DFT results

1. a-In–Ga–Zn–O with cation ratio In:Ga:Zn = 1:4:1, O atom (bonded to 2 Ga and 1 Zn; to 1 In and 2 Ga without the defect; 3.99 Å from the defect) at an O vacancy (charge 0; the missing O was bonded to 1 In and 2 Ga; nearest metals In at 1.2 Å, Ga at 1.6 Å, Ga at 3.2 Å, Ga at 3.3 Å and Ga at 3.4 Å): HSE06 on r2SCAN geometries (remark: such values missed their lab check; a learned potential made the glass; includes a lasting rearrangement of the glass) quadrupole coupling C_Q of ¹⁷O -3.82 MHz
2. a-Ga-Zn-O (cation ratio Ga:Zn = 1:2), O atom (bonded to 1 Ga and 3 Zn; 3.07 Å from the defect) at an O vacancy (charge +2; the missing O was bonded to 1 Ga and 2 Zn; nearest metals Zn at 2.1 Å, Zn at 2.1 Å, Ga at 2.5 Å, Zn at 2.9 Å and Zn at 3.3 Å): LAK on r2SCAN geometries (remark: such values missed their lab check; a learned potential made the glass; includes a lasting rearrangement of the glass) quadrupole coupling C_Q of ¹⁷O -2.71 MHz
3. amorphous phase of InGaZnO4 (270 K/ps quench), O atom (bonded to 1 In and 2 Ga; 2.65 Å from the defect) at interstitial H (charge +1; as a hydroxyl; nearest metals Zn at 2.3 Å, Zn at 2.5 Å, Ga at 2.7 Å, Ga at 3.0 Å and In at 3.0 Å): r2SCAN (remark: such values missed their lab check; a learned potential made the glass) quadrupole coupling C_Q of ¹⁷O 4.40 MHz, field-gradient asymmetry η 0.55
4. amorphous In-Ga-Zn oxide (In:Ga:Zn = 2:1:2), O atom (neighbours Zn at 1.88 Å (which has 4 O), Zn at 1.88 Å (4 O), In at 2.03 Å (5 O); 2.48 Å from the defect) at interstitial H (charge -1; as H on metal; nearest metals In at 1.8 Å, In at 2.0 Å, Zn at 2.4 Å, Zn at 2.7 Å and In at 3.2 Å): r2SCAN (remark: such values missed their lab check; a learned potential made the glass; usually not the lowest form at this charge) quadrupole coupling C_Q of ¹⁷O 4.48 MHz, field-gradient asymmetry η 0.65
5. a-In-Ga-O (cation ratio In:Ga = 1:1), O atom (bonded to 2 In and 1 Ga at 1.91 to 2.13 Å), pristine, quenched model 5: r2SCAN with semicore states (remark: such values missed their lab check; a learned potential made the glass) quadrupole coupling C_Q of ¹⁷O 5.96 MHz
6. a-In–Ga–Zn–O with cation ratio In:Ga:Zn = 2:3:1, O atom (bonded to 2 Ga and 1 Zn; 2.71 Å from the defect) at an O vacancy (charge 0; the missing O was bonded to 2 Ga and 1 Zn; nearest metals Ga at 0.9 Å, Ga at 2.0 Å, Zn at 2.2 Å, Zn at 2.9 Å and Ga at 3.2 Å): HSE06 on r2SCAN geometries (remark: such values missed their lab check; a learned potential made the glass; includes a lasting rearrangement of the glass) quadrupole coupling C_Q of ¹⁷O 4.87 MHz
7. amorphous In-Ga oxide (In:Ga = 3:1), O atom (bonded to 1 In and 2 Ga; 2.35 Å from the defect) at an O vacancy holding two H (charge +2; as one H on metal and a hydroxyl; the missing O was bonded to 2 In and 2 Ga; nearest metals Ga at 1.8 Å, In at 2.4 Å, Ga at 2.4 Å, In at 2.4 Å and Ga at 3.4 Å): LAK on r2SCAN geometries (remark: such values missed their lab check; a learned potential made the glass; the sign means little, as η is near 1) quadrupole coupling C_Q of ¹⁷O -5.59 MHz
8. a-In–Ga–Zn–O with cation ratio In:Ga:Zn = 1:3:6, O atom (bonded to 1 Ga and 3 Zn; 2.80 Å from the defect) at an O vacancy holding one H (charge +1; as H on metal; the missing O was bonded to 1 Ga and 3 Zn; nearest metals Zn at 1.6 Å, Ga at 2.3 Å, Zn at 2.5 Å, Ga at 3.0 Å and Zn at 3.2 Å): LAK on r2SCAN geometries (remark: such values missed their lab check; a learned potential made the glass) quadrupole coupling C_Q of ¹⁷O 1.75 MHz
9. a-In-Ga-O (cation ratio In:Ga = 1:5), O atom (bonded to 2 In and 1 Ga at 1.81 to 2.15 Å), pristine, quenched model 5: LAK on r2SCAN geometries (remark: such values missed their lab check; a learned potential made the glass; the sign means little, as η is near 1) quadrupole coupling C_Q of ¹⁷O -3.63 MHz
10. a-In-Ga-O (cation ratio In:Ga = 1:2), O atom (bonded to 1 In and 2 Ga; 3.44 Å from the defect) at interstitial H (charge +1; as a hydroxyl; nearest metals Ga at 2.3 Å, Ga at 2.7 Å, In at 2.7 Å, Ga at 2.8 Å and Ga at 2.9 Å): r2SCAN (remark: such values missed their lab check; a learned potential made the glass; includes a lasting rearrangement of the glass) quadrupole coupling C_Q of ¹⁷O 4.99 MHz, field-gradient asymmetry η 0.29
11. a-Ga-Zn-O (cation ratio Ga:Zn = 5:1), O atom (bonded to 3 Ga at 1.89 to 1.92 Å) (the lower in coupling of 2 such), pristine, quenched model 5: LAK on r2SCAN geometries (remark: such values missed their lab check; a learned potential made the glass) quadrupole coupling C_Q of ¹⁷O 4.24 MHz
12. amorphous In-Ga oxide (In:Ga = 2:1), O atom (neighbours Ga at 1.85 Å (which has 4 O), In at 2.10 Å (5 O), In at 2.30 Å (5 O); 2.93 Å from the defect) at an O vacancy holding one H (charge -1; as H on metal; the missing O was bonded to 2 In and 2 Ga; nearest metals In at 1.9 Å, Ga at 2.1 Å, In at 2.2 Å, Ga at 2.3 Å and Ga at 3.4 Å): LAK on r2SCAN geometries (remark: such values missed their lab check; a learned potential made the glass; it may ionize in a larger cell; metals trap two of the electrons, and in HSE06 such forms are almost never as stable as charge +1; includes a lasting rearrangement of the glass) quadrupole coupling C_Q of ¹⁷O 4.59 MHz, field-gradient asymmetry η 0.36
13. a-Ga2O3, O atom (bonded to 4 Ga; 2.93 Å from the defect) at interstitial H (charge +1; as a hydroxyl; nearest metals Ga at 2.5 Å, Ga at 2.5 Å, Ga at 2.6 Å, Ga at 2.8 Å and Ga at 2.8 Å): LAK on r2SCAN geometries (remark: such values missed their lab check; a learned potential made the glass) quadrupole coupling C_Q of ¹⁷O -1.82 MHz
14. a-In–Ga–Zn–O with cation ratio In:Ga:Zn = 1:2:1, O atom (bonded to 1 In, 1 Ga and 1 Zn; 2.67 Å from the defect) at an O vacancy holding two H (charge +2; as one H on metal and a hydroxyl; the missing O was bonded to 2 Ga and 1 Zn; nearest metals Ga at 1.7 Å, Zn at 2.1 Å, Ga at 2.9 Å, Ga at 3.1 Å and Zn at 3.3 Å): LAK on r2SCAN geometries (remark: such values missed their lab check; a learned potential made the glass; includes a lasting rearrangement of the glass) quadrupole coupling C_Q of ¹⁷O 5.23 MHz
15. a-In2O3, O atom (bonded to 4 In at 2.11 to 2.24 Å), pristine, quenched model 5: LAK on r2SCAN geometries (remark: such values missed their lab check; a learned potential made the glass) quadrupole coupling C_Q of ¹⁷O -1.97 MHz
16. amorphous In-Ga-Zn oxide (In:Ga:Zn = 1:1:4), O atom (neighbours Zn at 1.86 Å (which has 2 O), Zn at 1.94 Å (4 O), In at 2.06 Å (5 O); 3.39 Å from the defect) at an O vacancy holding one H (charge -1; as H on metal; the missing O was bonded to 1 In and 3 Zn; nearest metals Zn at 1.7 Å, Zn at 1.9 Å, Zn at 2.0 Å, In at 2.4 Å and Zn at 3.6 Å): LAK on r2SCAN geometries (remark: such values missed their lab check; a learned potential made the glass; it may ionize in a larger cell; metals trap two of the electrons, and in HSE06 such forms are almost never as stable as charge +1; includes a lasting rearrangement of the glass) quadrupole coupling C_Q of ¹⁷O 3.92 MHz, field-gradient asymmetry η 0.76
17. a-Ga-Zn-O (cation ratio Ga:Zn = 1:1), O atom (bonded to 1 Ga and 2 Zn; 3.11 Å from the defect) at an O vacancy holding two H (charge 0; as two H on metals; the missing O was bonded to 1 Ga and 2 Zn; nearest metals Ga at 1.8 Å, Zn at 2.0 Å, Zn at 2.1 Å, Zn at 2.8 Å and Zn at 3.7 Å): r2SCAN (remark: such values missed their lab check; a learned potential made the glass) quadrupole coupling C_Q of ¹⁷O 5.35 MHz, field-gradient asymmetry η 0.45
18. a-In–Ga–Zn–O with cation ratio In:Ga:Zn = 5:1:3, O atom (bonded to 2 In, 1 Ga and 1 Zn; to 2 In and 2 Zn without the defect; 2.61 Å from the defect) at an O vacancy holding one H (charge -1; as H on metal; the missing O was bonded to 2 In and 2 Zn; nearest metals In at 1.6 Å, In at 2.0 Å, Zn at 2.1 Å, Zn at 3.2 Å and Zn at 3.5 Å): HSE06 on r2SCAN geometries (remark: such values missed their lab check; a learned potential made the glass; metals trap two of the electrons, and in HSE06 such forms are almost never as stable as charge +1) quadrupole coupling C_Q of ¹⁷O -1.65 MHz
19. a-In-Zn-O (cation ratio In:Zn = 1:2), O atom (bonded to 2 In and 1 Zn at 1.88 to 2.13 Å), pristine, quenched model 4: LAK on r2SCAN geometries (remark: such values missed their lab check; a learned potential made the glass) quadrupole coupling C_Q of ¹⁷O 2.45 MHz
20. amorphous In-Zn oxide (In:Zn = 2:1), O atom (bonded to 3 In and 1 Zn; 1.74 Å from the defect) at interstitial H (charge -1; as a hydroxyl; nearest metals In at 2.4 Å, In at 2.5 Å, In at 2.6 Å, Zn at 2.6 Å and In at 2.9 Å): r2SCAN (remark: such values missed their lab check; a learned potential made the glass; the structure isn't a minimum in HSE06; it may ionize in a larger cell; metals trap two of the electrons, and in HSE06 such forms are almost never as stable as charge +1; includes a lasting rearrangement of the glass) quadrupole coupling C_Q of ¹⁷O -2.19 MHz, field-gradient asymmetry η 0.79
21. a-In–Ga–Zn–O with cation ratio In:Ga:Zn = 2:1:3, O atom (bonded to 4 Zn; 2.40 Å from the defect) at interstitial H (charge -1; as H on metal; nearest metals Zn at 1.6 Å, In at 1.9 Å, Zn at 2.4 Å, Zn at 2.5 Å and Ga at 2.9 Å): LAK on r2SCAN geometries (remark: such values missed their lab check; a learned potential made the glass; usually not the lowest form at this charge) quadrupole coupling C_Q of ¹⁷O -3.07 MHz
22. a-Ga-Zn-O (cation ratio Ga:Zn = 1:5), O atom (bonded to 1 Ga and 3 Zn at 1.88 to 2.01 Å), pristine, quenched model 3: LAK on r2SCAN geometries (remark: such values missed their lab check; a learned potential made the glass) quadrupole coupling C_Q of ¹⁷O 1.47 MHz
23. amorphous Ga-Zn oxide (Ga:Zn = 2:1), O atom (bonded to 2 Ga and 1 Zn; to 3 Ga without the defect; 2.61 Å from the defect) at an O vacancy with one H 2.5 Å away (charge -1; as H on metal; the missing O was bonded to 2 Ga and 2 Zn; the metals nearest to the vacant site are Zn at 1.6 Å, Ga at 2.1 Å, Ga at 2.2 Å, Zn at 2.4 Å and Ga at 3.6 Å): LAK on r2SCAN geometries (remark: such values missed their lab check; a learned potential made the glass; metals trap two of the electrons) quadrupole coupling C_Q of ¹⁷O -4.76 MHz
24. a-In–Ga–Zn–O with cation ratio In:Ga:Zn = 5:1:6, O atom (neighbours Zn at 1.94 Å (which has 4 O), Zn at 1.94 Å (4 O), In at 2.14 Å (6 O); 3.61 Å from the defect) at an O vacancy (charge 0; the missing O was bonded to 1 In and 3 Zn; nearest metals In at 1.8 Å, Zn at 1.9 Å, Zn at 2.1 Å, Zn at 2.7 Å and Zn at 3.7 Å): HSE06 on r2SCAN geometries (remark: such values missed their lab check; a learned potential made the glass) quadrupole coupling C_Q of ¹⁷O 4.15 MHz, field-gradient asymmetry η 0.48
25. a-In–Ga–Zn–O with cation ratio In:Ga:Zn = 3:2:1, O atom (bonded to 3 In and 1 Zn; 3.35 Å from the defect) at an O vacancy (charge +2; the missing O was bonded to 1 Ga and 3 Zn; nearest metals Zn at 2.4 Å, Zn at 2.5 Å, Zn at 2.6 Å, Ga at 2.7 Å and In at 3.1 Å): r2SCAN (remark: such values missed their lab check; a learned potential made the glass) quadrupole coupling C_Q of ¹⁷O 2.12 MHz, field-gradient asymmetry η 0.38
26. a-In–Ga–Zn–O with cation ratio In:Ga:Zn = 3:1:2, O atom (bonded to 1 In, 1 Ga and 1 Zn; 3.33 Å from the defect) at interstitial H (charge -1; as H on metal; nearest metals Ga at 1.7 Å, In at 1.9 Å, In at 2.3 Å, Zn at 3.2 Å and Ga at 3.5 Å): r2SCAN (remark: such values missed their lab check; a learned potential made the glass; usually not the lowest form at this charge) quadrupole coupling C_Q of ¹⁷O 3.61 MHz, field-gradient asymmetry η 0.70
27. a-In-Zn-O (cation ratio In:Zn = 1:3), O atom (bonded to 1 In and 2 Zn at 1.93 to 2.03 Å), pristine, quenched model 5: LAK on r2SCAN geometries (remark: such values missed their lab check; a learned potential made the glass; the sign means little, as η is near 1) quadrupole coupling C_Q of ¹⁷O -4.70 MHz
28. a-In-Zn-O (cation ratio In:Zn = 5:1), O atom (bonded to 3 In; 3.87 Å from the defect) at interstitial H (charge -1; as H on metal; nearest metals In at 1.8 Å, In at 2.2 Å, In at 2.8 Å, In at 3.0 Å and In at 3.3 Å): LAK on r2SCAN geometries (remark: such values missed their lab check; a learned potential made the glass; the structure isn't a minimum in HSE06; usually not the lowest form at this charge) quadrupole coupling C_Q of ¹⁷O 5.04 MHz
29. a-In–Ga–Zn–O with cation ratio In:Ga:Zn = 4:1:1, O atom (bonded to 2 In and 1 Ga; 1.60 Å from the defect) at interstitial H (charge +1; as a hydroxyl; nearest metals In at 2.5 Å, In at 2.6 Å, In at 2.6 Å, In at 2.7 Å and Ga at 2.8 Å): r2SCAN (remark: such values missed their lab check; a learned potential made the glass) quadrupole coupling C_Q of ¹⁷O 2.61 MHz, field-gradient asymmetry η 0.86
30. a-In–Ga–Zn–O with cation ratio In:Ga:Zn = 3:1:1, O atom (bonded to 2 In and 1 Zn; 1.93 Å from the defect) at an O vacancy holding two H (charge +2; as one H on metal and a hydroxyl; the missing O was bonded to 2 In and 1 Ga; nearest metals Ga at 1.7 Å, In at 2.3 Å, In at 2.9 Å, In at 3.3 Å and Zn at 3.4 Å): LAK on r2SCAN geometries (remark: such values missed their lab check; a learned potential made the glass; includes a lasting rearrangement of the glass) quadrupole coupling C_Q of ¹⁷O -4.57 MHz
31. a-In–Ga–Zn–O with cation ratio In:Ga:Zn = 4:2:3, O atom (bonded to 1 In, 1 Ga and 2 Zn; 3.41 Å from the defect) at interstitial H (charge +1; as a hydroxyl; nearest metals In at 2.6 Å, In at 2.7 Å, In at 2.8 Å, In at 2.9 Å and Ga at 3.1 Å): r2SCAN (remark: such values missed their lab check; a learned potential made the glass) quadrupole coupling C_Q of ¹⁷O -1.76 MHz, field-gradient asymmetry η 0.27